Relaxed structures from a DFT study of these cases:
- a Ga vacancy with added H near the interface of amorphous SiO2 on β-Ga2O3(-201)
- a Ga vacancy near the interface of amorphous SiO2 on β-Ga2O3(-201)

They can include metastable forms and reference structures, such as a clean host or a free molecule. Learned potentials proposed many of the starting structures, and made any amorphous part.

A periodic cell (Ga59O156Si33, charge -2, net moment 1 μB), relaxed in r2SCAN:
248
Lattice="10.5862 0 0 0.3246 10.5813 0 0 0 27.0751" pbc="T T T"
Ga 4.11 6.85 0.322
Ga 8 0.59 0.37
Ga 10.273 2.893 0.649
Ga 1.774 4.766 0.686
O 9.792 1.108 0.812
O 3.529 5.165 0.819
O 5.842 7.183 0.894
O 8.055 9.391 0.881
O 1.446 3.023 1.084
O 8.983 6.56 1.06
O 2.071 0.336 1.198
O 10.778 8.89 1.247
O 6.941 1.65 1.378
O 4.128 2.375 1.448
O 6.309 4.476 1.432
O 3.034 8.014 1.364
Ga 6.385 8.847 1.353
O 9.068 3.881 1.539
O 5.135 10.118 1.489
O 0.834 5.998 1.647
Ga 4.576 4.083 2.199
Ga 0.167 0.074 2.27
Ga 5.324 1.21 2.331
Ga 7.452 3.237 2.296
Ga 6.602 6.101 2.315
Ga 9.049 8.449 2.256
Ga 2.49 2.091 2.388
Ga 1.483 7.551 2.435
Ga 3.542 9.609 2.42
Ga 9.7 5.467 2.547
O 7.227 7.986 2.967
O 9.538 10.048 3.232
O 0.801 1.53 3.275
O 1.726 9.322 3.31
O 3.504 0.741 3.438
O 5.792 2.866 3.429
O 2.993 3.681 3.356
O 7.963 5.302 3.434
O 5.091 5.675 3.354
O 10.069 7.287 3.399
O 6.395 0.068 3.586
O 8.559 2.254 3.597
O 4.585 8.521 3.631
O 0.164 4.357 3.673
O 2.359 6.517 3.738
Ga 8.05 0.594 4.161
Ga 10.242 2.673 4.192
Ga 1.865 4.811 4.215
Ga 4.074 6.867 4.259
Ga 6.23 9.028 4.275
Ga 5.594 3.078 5.25
Ga 1.544 9.445 5.224
Ga 3.419 0.926 5.301
Ga 7.773 5.232 5.296
Ga 9.932 7.343 5.282
O 5.114 1.389 5.82
O 7.294 3.541 5.802
O 9.479 5.652 5.827
O 1.048 7.771 5.782
O 3.237 9.818 5.807
O 0.034 0.07 5.938
O 8.703 8.524 5.943
O 7.887 0.718 6.016
O 2.239 2.151 5.994
O 10.081 2.822 6.036
O 4.433 4.275 6.009
O 6.58 6.438 5.981
O 1.683 4.928 6.051
O 3.865 7.042 6.082
O 6.018 9.164 6.074
Ga 2.075 6.679 7.039
Ga 9.378 10.059 7.023
Ga 6.101 0.353 7.115
Ga 0.683 1.579 7.058
Ga 8.295 2.479 7.067
Ga 2.884 3.669 7.057
Ga 10.489 4.566 7.095
Ga 5.068 5.799 7.089
Ga 7.199 7.926 7.128
Ga 4.242 8.788 7.139
O 3.29 5.423 8.039
O 9.49 1.226 8.054
O 6.767 1.882 8.108
O 1.101 3.325 8.076
O 8.921 3.992 8.096
O 0.535 6.108 8.062
O 5.464 7.552 8.104
O 2.67 8.188 8.078
O 10.435 8.953 8.14
O 7.625 9.674 8.058
O 4.848 10.366 8.068
O 1.716 0.472 8.218
O 3.924 2.599 8.26
O 6.104 4.707 8.261
O 8.252 6.807 8.285
Ga 9.938 7.306 8.825
Ga 1.508 9.4 8.829
Ga 3.368 0.954 8.918
Ga 5.587 3.052 8.92
Ga 7.763 5.16 8.974
Ga 9.352 1.312 9.933
Ga 3.184 5.525 9.867
Ga 0.927 3.468 9.975
Ga 5.367 7.714 10.039
Ga 7.433 9.753 9.97
O 0.451 1.777 10.45
O 4.865 5.983 10.445
O 9.17 10.205 10.361
O 2.635 3.879 10.473
O 10.057 7.467 10.598
O 7.012 8.13 10.599
O 4.141 8.925 10.631
O 1.367 9.459 10.644
O 3.154 1.154 10.708
O 10.26 4.591 10.728
O 5.974 0.359 10.78
O 5.469 3.123 10.756
O 7.505 4.904 10.757
O 2.161 6.593 10.964
O 8.315 2.231 11.222
Ga 10.252 9.157 11.576
Ga 5.819 4.823 11.659
Ga 10.758 6.195 11.74
Ga 1.503 0.764 11.849
Ga 2.648 8.452 11.759
Ga 3.594 2.758 11.873
Ga 8.772 4.08 11.899
Ga 4.67 10.428 11.908
Ga 6.421 1.797 12.003
O 10.449 0.234 12.564
O 4.129 4.429 12.638
Ga 2.902 5.762 12.673
O 2.945 10.082 12.667
O 4.732 1.546 12.761
O 1.954 2.363 12.815
O 9.09 5.787 12.803
O 0.824 7.847 12.806
Ga 9.095 1.33 12.941
O 1.223 5.137 12.924
O 9.062 8.773 12.861
O 3.568 7.381 13.03
O 6.883 3.541 13.113
O 5.955 6.025 13.099
O 5.654 9.3 13.136
Ga 7.46 9.347 13.187
O 7.432 0.671 13.258
O 9.685 3.04 13.302
Ga 0.842 3.511 13.708
Ga 5.247 7.607 13.809
Si 8.452 6.447 14.174
O 7.267 7.578 14.163
Si 0.522 7.857 14.422
Si 6.897 3.86 14.749
O 9.71 7.173 14.927
O 7.865 5.144 15.005
O 0.824 9.358 14.956
O 1.608 6.847 15.078
O 0.936 4.115 15.419
O 7.526 2.526 15.48
O 5.452 4.083 15.502
O 4.776 7.268 15.505
O 9.272 0.474 15.6
Si 1.525 5.505 15.977
Si 0.498 10.486 16.044
O 1.19 1.182 16.211
O 3.103 5.291 16.269
Si 8.073 1.301 16.351
O 3.352 2.788 16.469
Si 4.211 4.165 16.539
O 6.871 0.36 16.919
Si 4.813 8.038 16.855
O 3.865 9.379 16.916
Si 2.134 2.055 17.233
O 6.352 8.501 17.199
O 0.627 5.906 17.268
O 0.53 9.693 17.451
O 8.862 1.83 17.659
Si 6.733 9.827 18.02
O 4.732 4.514 18.07
O 4.258 7.146 18.113
O 2.939 1.084 18.236
O 1.289 3.004 18.266
O 8.037 4.241 18.252
Si 3.784 10.164 18.333
Si 10.712 6.306 18.722
Si 8.426 2.795 18.848
O 5.349 10.209 18.847
Si 4.905 5.906 18.899
O 9.104 6.514 18.877
Si 1.004 9.25 18.923
O 6.479 6.261 19.027
O 7.971 9.552 19.048
Si 7.881 5.53 19.223
O 0.783 7.685 19.203
O 2.582 9.482 19.215
O 7.093 2.217 19.587
Si 0.628 3.499 19.663
O 0.568 5.112 19.717
O 9.718 2.885 19.818
O 10.549 10.089 19.867
Si 9 9.793 20.275
O 4.271 5.855 20.397
O 7.902 4.96 20.743
O 1.413 3.094 21.006
O 8.115 0.446 21.142
Si 6.958 1.552 21.062
O 5.5 0.885 21.287
O 9.092 8.539 21.308
O 3.327 10.277 21.723
Si 4.381 5.569 21.989
O 7.317 2.704 22.136
Si 7.285 4.322 22.092
Si 4.139 0.824 22.152
O 3.523 2.296 22.152
O 5.72 4.696 22.25
Si 2.315 3.338 22.313
O 3.017 4.789 22.414
O 0.892 8.764 22.535
Si 9.828 8.629 22.753
Si 2.167 9.766 22.801
O 4.515 6.877 22.942
O 1.171 0.567 23.269
O 8.249 4.867 23.262
O 9.276 9.971 23.494
O 9.336 7.309 23.561
O 4.546 0.533 23.691
O 1.428 3.079 23.675
O 3.069 9.192 24.011
Si 8.275 6.212 24.157
O 6.746 6.669 24.254
Si 0.904 1.705 24.362
Si 5.231 7.196 24.391
O 5.535 8.782 24.641
Si 4.403 9.905 24.636
O 9.914 1.582 24.716
Si 8.989 0.223 24.878
O 7.67 0.704 25.644
O 8.711 5.825 25.643
O 4.294 6.694 25.59
O 1.668 1.42 25.776
O 9.926 9.687 25.899
O 4.081 10.482 26.111
O 0.249 7.227 26.288
O 1.806 9.378 26.299
Si 2.256 0.172 26.65
O 10.725 4.634 26.69
Si 0.383 8.776 26.68
Si 9.812 6.043 26.784

A periodic cell (Ga59O156Si33, charge -3), relaxed in r2SCAN:
248
Lattice="10.5862 0 0 0.3246 10.5813 0 0 0 27.0751" pbc="T T T"
Ga 4.109 6.832 0.349
Ga 7.994 0.561 0.389
Ga 10.275 2.86 0.662
Ga 1.777 4.732 0.687
O 9.795 1.073 0.797
O 3.531 5.132 0.793
O 5.845 7.169 0.896
O 8.042 9.361 0.877
O 8.98 6.538 1.04
O 1.452 2.987 1.072
O 2.071 0.311 1.201
O 10.782 8.868 1.234
O 6.926 1.621 1.381
O 6.298 4.436 1.417
O 3.031 7.997 1.372
Ga 6.377 8.828 1.415
O 4.125 2.333 1.457
O 9.052 3.859 1.503
O 5.118 10.096 1.492
O 0.816 5.992 1.589
Ga 4.571 4.045 2.202
Ga 0.173 0.044 2.277
Ga 7.446 3.213 2.299
Ga 6.594 6.064 2.303
Ga 9.044 8.427 2.252
Ga 5.321 1.172 2.364
Ga 2.489 2.057 2.402
Ga 1.463 7.528 2.434
Ga 9.683 5.447 2.535
Ga 3.555 9.572 2.465
O 7.241 7.943 2.971
O 9.536 10.027 3.214
O 0.797 1.51 3.265
O 2.982 3.654 3.344
O 5.069 5.642 3.317
O 1.728 9.298 3.315
O 5.787 2.828 3.44
O 7.952 5.253 3.406
O 10.072 7.261 3.375
O 3.506 0.709 3.466
O 8.561 2.217 3.566
O 0.17 4.32 3.607
O 4.628 8.479 3.633
O 6.728 10.579 3.581
O 2.356 6.473 3.689
Ga 8.045 0.564 4.168
Ga 10.23 2.657 4.178
Ga 1.852 4.785 4.203
Ga 4.067 6.833 4.247
Ga 6.28 8.956 4.348
Ga 1.531 9.422 5.247
Ga 3.438 0.876 5.344
Ga 5.589 3.054 5.269
Ga 7.747 5.247 5.287
Ga 9.885 7.346 5.272
O 1.02 7.735 5.746
O 7.294 3.539 5.78
O 9.485 5.62 5.759
O 3.222 9.78 5.844
O 0.016 0.055 5.93
O 5.118 1.375 5.868
O 6.54 6.465 5.876
O 8.649 8.54 5.866
O 7.886 0.746 6.004
O 2.245 2.112 6.014
O 10.083 2.822 6.009
O 4.417 4.257 5.998
O 1.647 4.883 6.025
O 3.772 6.999 6.039
O 5.982 9.201 6.109
Ga 0.658 1.561 7.04
Ga 8.268 2.473 7.049
Ga 2.871 3.657 7.045
Ga 2.055 6.661 7.005
Ga 9.311 10.033 7.024
Ga 10.464 4.547 7.069
Ga 5.052 5.824 7.065
Ga 6.093 0.316 7.204
Ga 4.238 8.745 7.214
Ga 7.113 7.945 7.261
O 9.483 1.252 8.016
O 3.231 5.391 8.002
O 5.406 7.468 7.998
O 6.758 1.884 8.146
O 1.074 3.304 8.08
O 8.915 3.965 8.105
O 0.538 6.066 8.058
O 8.322 6.701 8.098
O 2.628 8.161 8.1
O 10.442 8.901 8.059
O 7.655 9.67 8.055
O 4.802 10.364 8.114
O 6.112 4.678 8.195
O 1.665 0.478 8.257
O 3.894 2.617 8.301
Ga 9.924 7.278 8.768
Ga 1.464 9.387 8.819
Ga 3.327 0.966 8.923
Ga 5.571 3.076 8.929
Ga 7.733 5.167 8.948
Ga 3.106 5.531 9.812
Ga 9.291 1.35 9.87
Ga 0.875 3.467 9.96
O 7.074 7.876 10.034
O 9.316 10.191 10.148
O 4.811 5.787 10.329
Ga 7.597 9.539 10.328
O 0.366 1.803 10.506
O 2.559 3.901 10.512
O 10.089 7.469 10.548
O 3.13 1.123 10.732
O 7.456 4.834 10.727
Ga 5.513 7.45 10.727
O 1.398 9.46 10.657
O 5.445 3.056 10.784
O 10.224 4.599 10.765
O 4.276 8.797 10.878
O 6.043 0.183 10.964
O 2.157 6.608 11.002
O 8.251 2.178 11.268
Ga 10.212 9.168 11.532
Ga 5.756 4.807 11.732
Ga 10.735 6.208 11.727
Ga 1.443 0.737 11.83
Ga 2.651 8.45 11.8
Ga 3.555 2.745 11.868
Ga 8.716 4.146 11.916
Ga 6.382 1.748 11.979
Ga 4.644 10.404 12.022
O 8.468 8.971 12.138
O 5.973 6.555 12.431
O 10.361 0.179 12.591
Ga 2.9 5.742 12.65
O 4.096 4.388 12.698
O 2.877 10.091 12.713
O 4.711 1.554 12.794
O 1.9 2.342 12.815
O 9.036 5.883 12.827
O 0.648 7.923 12.817
Ga 9.064 1.373 12.905
O 1.187 5.192 12.956
O 6.837 3.704 13.153
O 3.446 7.374 13.174
O 9.638 3.089 13.298
O 5.567 9.38 13.366
Ga 7.386 9.494 13.446
O 7.426 0.777 13.474
Ga 0.815 3.535 13.668
Ga 5.252 7.585 13.779
Si 8.409 6.577 14.19
O 7.334 7.794 14.32
Si 0.548 7.889 14.449
Si 6.882 3.951 14.789
O 9.693 7.308 14.908
O 7.767 5.301 15.022
O 0.857 9.395 14.963
O 1.585 6.859 15.118
O 0.946 4.105 15.399
O 7.55 2.646 15.535
O 5.43 4.149 15.526
O 4.882 7.144 15.5
O 9.285 0.514 15.594
Si 1.491 5.496 15.984
Si 0.509 10.528 16.035
O 1.198 1.22 16.19
Si 8.076 1.35 16.323
O 3.055 5.316 16.361
O 3.367 2.817 16.475
Si 4.196 4.208 16.568
Si 4.881 7.993 16.81
O 3.92 9.333 16.849
O 6.88 0.378 16.864
Si 2.154 2.062 17.218
O 0.53 5.87 17.242
O 6.407 8.491 17.17
O 0.539 9.737 17.443
O 8.852 1.837 17.659
Si 6.768 9.834 17.971
O 4.741 4.528 18.098
O 4.309 7.159 18.106
O 2.965 1.048 18.169
O 1.319 2.987 18.281
O 8.039 4.257 18.261
Si 3.818 10.13 18.261
Si 10.702 6.301 18.714
Si 8.423 2.804 18.847
O 5.378 10.204 18.791
Si 4.915 5.922 18.924
O 9.105 6.523 18.926
Si 1.031 9.251 18.894
O 8.011 9.58 19.004
O 6.488 6.266 19.085
O 0.803 7.681 19.143
O 2.617 9.456 19.155
Si 7.888 5.528 19.256
O 7.09 2.229 19.591
Si 0.639 3.499 19.662
O 0.592 5.113 19.703
O 9.725 2.892 19.805
O 10.586 10.075 19.864
Si 9.026 9.797 20.251
O 4.255 5.878 20.409
O 7.924 4.93 20.762
O 1.402 3.096 21.016
O 8.138 0.453 21.112
Si 6.961 1.539 21.057
O 5.51 0.851 21.277
O 9.097 8.544 21.286
O 3.327 10.251 21.705
Si 4.381 5.563 21.997
Si 4.138 0.799 22.134
O 3.528 2.275 22.104
O 7.307 2.681 22.145
Si 7.287 4.3 22.107
O 5.721 4.682 22.23
Si 2.323 3.316 22.314
O 3.026 4.766 22.417
O 0.888 8.751 22.525
Si 9.82 8.622 22.742
Si 2.167 9.748 22.794
O 4.52 6.86 22.955
O 1.181 0.556 23.25
O 8.243 4.843 23.278
O 9.323 7.292 23.529
O 9.267 9.963 23.482
O 4.527 0.529 23.679
O 1.451 3.05 23.678
O 3.072 9.174 23.998
Si 8.281 6.197 24.167
O 6.75 6.649 24.262
Si 0.918 1.677 24.366
Si 5.239 7.19 24.405
O 5.548 8.781 24.6
Si 4.404 9.892 24.629
O 9.926 1.555 24.704
Si 8.995 0.2 24.883
O 7.682 0.681 25.649
O 8.741 5.813 25.637
O 4.301 6.711 25.603
O 1.688 1.387 25.768
O 9.942 9.649 25.873
O 4.091 10.457 26.105
O 0.266 7.205 26.265
O 1.818 9.357 26.29
Si 2.269 0.145 26.664
O 0.152 4.599 26.668
Si 0.396 8.749 26.674
Si 9.843 6.017 26.792

A periodic cell (Ga59O156Si33, charge +1, net moment 2 μB), relaxed in HSE06:
248
Lattice="10.5862 0 0 0.3246 10.5813 0 0 0 27.0751" pbc="T T T"
Ga 4.161 6.873 0.29
Ga 8.059 0.611 0.379
Ga 10.328 2.912 0.646
Ga 1.809 4.798 0.657
O 9.837 1.137 0.849
O 3.567 5.2 0.816
O 5.883 7.201 0.905
O 8.117 9.421 0.925
O 1.501 3.055 1.08
O 9.004 6.536 1.075
O 2.122 0.32 1.206
Ga 6.444 8.86 1.31
O 10.815 8.878 1.285
O 7.021 1.665 1.427
O 3.116 8.021 1.4
O 4.189 2.413 1.471
O 6.365 4.509 1.463
O 5.213 10.138 1.527
O 9.152 3.879 1.603
O 0.909 5.997 1.695
Ga 4.621 4.13 2.187
Ga 0.229 0.104 2.267
Ga 5.386 1.246 2.322
Ga 7.511 3.269 2.299
Ga 6.66 6.134 2.326
Ga 9.102 8.489 2.296
Ga 2.544 2.135 2.38
Ga 1.557 7.57 2.422
Ga 3.595 9.636 2.401
Ga 9.769 5.487 2.54
O 7.265 8.03 2.983
O 0.859 1.567 3.284
O 1.789 9.344 3.329
O 9.604 10.088 3.265
O 3.551 0.779 3.441
O 5.857 2.909 3.448
O 3.052 3.717 3.379
O 5.152 5.715 3.387
O 10.12 7.31 3.418
O 8.027 5.35 3.461
O 6.428 0.143 3.652
O 8.604 2.327 3.668
O 4.597 8.581 3.691
O 0.212 4.421 3.755
O 2.398 6.576 3.802
Ga 8.106 0.648 4.132
Ga 10.308 2.718 4.186
Ga 1.93 4.856 4.223
Ga 6.259 9.08 4.238
Ga 4.125 6.908 4.266
Ga 5.688 3.127 5.242
Ga 1.684 9.445 5.214
Ga 3.506 0.974 5.273
Ga 7.877 5.243 5.295
Ga 10.068 7.336 5.274
O 5.18 1.456 5.864
O 7.366 3.582 5.883
O 9.554 5.69 5.901
O 1.147 7.814 5.859
O 3.341 9.888 5.875
O 0.205 0.082 5.99
O 8.009 0.748 6.021
O 2.364 2.187 6.047
O 8.858 8.518 5.993
O 10.193 2.849 6.068
O 4.557 4.29 6.107
O 1.808 4.965 6.099
O 6.699 6.429 6.061
O 3.982 7.07 6.127
O 6.122 9.183 6.074
Ga 6.216 0.39 7.02
Ga 9.546 10.072 6.951
Ga 0.829 1.604 7.05
Ga 8.425 2.503 7.064
Ga 2.99 3.715 7.082
Ga 10.602 4.599 7.103
Ga 5.16 5.832 7.117
Ga 2.201 6.711 7.095
Ga 7.334 7.927 7.075
Ga 4.365 8.837 7.141
O 7.752 9.715 7.968
O 9.633 1.254 8.062
O 1.225 3.357 8.111
O 0.633 6.145 8.082
O 2.802 8.253 8.104
O 6.887 1.868 8.163
O 9.033 4.016 8.15
O 3.421 5.479 8.166
O 5.602 7.61 8.157
O 10.526 9.047 8.234
O 5.03 10.393 8.16
O 1.849 0.556 8.34
O 4 2.644 8.342
O 6.192 4.777 8.358
O 8.324 6.903 8.407
Ga 5.691 3.091 8.847
Ga 10.063 7.355 8.818
Ga 1.639 9.448 8.839
Ga 3.522 0.987 8.971
Ga 7.878 5.203 8.967
Ga 7.517 9.928 9.723
Ga 9.544 1.351 9.889
Ga 1.139 3.471 9.964
Ga 3.349 5.604 10.024
Ga 5.505 7.756 10.02
O 9.18 10.312 10.451
O 0.607 1.815 10.556
O 2.807 3.926 10.572
O 5.055 6.071 10.62
O 10.198 7.505 10.61
O 5.573 3.14 10.737
O 10.545 4.65 10.74
O 7.048 8.458 10.698
O 4.239 8.902 10.675
O 1.493 9.558 10.675
O 7.634 5.016 10.814
O 2.22 6.783 10.833
O 6.088 0.346 10.924
O 3.446 1.203 10.869
O 8.482 2.382 11.079
Ga 10.364 9.161 11.518
Ga 5.962 4.8 11.696
Ga 0.571 6.237 11.659
Ga 6.657 1.961 11.766
Ga 9.024 4.245 11.8
Ga 2.734 8.372 11.784
Ga 4.663 10.343 11.837
Ga 1.58 0.739 11.921
Ga 3.67 2.895 11.971
Ga 7.361 9.666 12.341
O 10.477 0.194 12.578
O 8.829 8.633 12.636
O 9.402 5.92 12.702
O 3.035 10.046 12.708
Ga 9.241 1.455 12.808
O 4.362 4.524 12.761
O 0.884 7.983 12.827
O 2.081 2.365 12.905
O 7.592 0.766 12.962
O 1.575 5.198 12.978
O 3.826 7.318 13.035
O 5.07 1.94 13.146
O 6.88 3.639 13.08
O 9.797 3.143 13.179
O 5.759 9.486 13.179
Si 8.62 7.166 13.392
O 7.029 6.925 13.477
Ga 3.22 5.714 13.597
Ga 0.927 3.6 13.677
Ga 5.428 7.811 13.844
Si 5.974 2.831 14.237
Si 0.496 8.031 14.43
O 9.55 7.525 14.702
O 0.83 9.5 14.967
O 1.44 6.939 15.136
O 6.985 1.998 15.199
O 5.121 3.712 15.309
O 0.64 4.224 15.358
O 4.867 7.246 15.443
O 9.025 0.297 15.607
O 8.219 4.908 15.55
O 3.023 5.218 15.608
Si 1.35 5.528 15.919
O 7.508 5.72 16.054
Si 10.839 10.438 16.142
Si 7.76 1.091 16.284
O 0.876 1.145 16.43
O 2.895 2.845 16.421
Si 3.952 4.043 16.364
Si 4.751 7.961 16.85
O 3.812 9.297 16.858
O 6.664 0.179 17.027
O 6.267 8.34 17.293
O 8.548 1.915 17.413
Si 1.923 1.97 17.365
O 0.769 5.845 17.368
O 10.825 9.482 17.433
O 4.43 4.511 17.837
O 4.06 7.028 17.989
O 2.969 1.025 18.122
Si 6.583 9.663 18.153
O 7.797 4.158 18.283
Si 3.657 10.063 18.292
O 1.198 2.881 18.47
Si 10.58 6.223 18.745
O 8.964 6.409 18.699
Si 8.203 2.691 18.765
Si 4.713 5.813 18.819
O 6.285 6.131 18.947
Si 0.792 9.158 18.919
O 5.167 9.998 18.923
O 2.37 9.462 19.082
Si 7.728 5.482 19.192
O 7.811 9.423 19.168
O 0.611 7.601 19.266
O 6.937 2.02 19.517
O 9.507 2.723 19.717
O 0.301 5.008 19.739
Si 0.387 3.401 19.774
O 10.382 10.038 19.851
O 4.102 5.735 20.311
Si 8.865 9.723 20.363
O 7.818 5.023 20.734
Si 6.835 1.487 21.054
O 7.986 0.383 21.206
O 1.068 3.085 21.179
O 5.382 0.832 21.295
O 9.012 8.471 21.37
O 3.223 10.193 21.688
O 3.335 2.243 21.947
Si 4.265 5.506 21.932
O 7.23 2.702 22.028
Si 3.986 0.793 22.101
Si 7.19 4.315 22.053
O 5.617 4.654 22.159
Si 2.181 3.292 22.326
O 2.908 4.732 22.37
O 0.821 8.705 22.538
Si 9.773 8.557 22.802
Si 2.085 9.712 22.799
O 4.436 6.812 22.88
O 1.107 0.526 23.254
O 8.138 4.818 23.251
O 9.296 7.229 23.592
O 9.239 9.899 23.551
O 4.328 0.599 23.671
O 1.454 3.018 23.765
O 2.983 9.159 24.015
Si 8.204 6.153 24.159
O 6.689 6.65 24.236
Si 5.18 7.205 24.301
Si 0.888 1.636 24.384
O 5.491 8.805 24.423
Si 4.334 9.891 24.575
O 9.896 1.553 24.73
Si 8.978 0.196 24.899
O 8.651 5.761 25.649
O 4.286 6.782 25.562
O 7.668 0.679 25.676
O 1.65 1.315 25.789
O 9.961 9.72 25.954
O 4.094 10.386 26.102
O 10.775 7.219 26.293
O 1.834 9.286 26.362
Si 2.277 0.093 26.654
O 10.727 4.646 26.713
Si 0.379 8.752 26.706
Si 9.765 6.023 26.763
